Simulation summary

crystal & space group & theory & remark & formation enthalpy [eV atom⁻¹] \\
\hline
V$_2$TaGe$_6$ & C222 & r2SCAN+SOC & doubtful: it includes the strain energy of another functional's geometry & -0.14 \\